r²SCAN+D3(BJ) run on InYSe₃ (R3m) finished: atomic volume = 28.6 Å^3/atom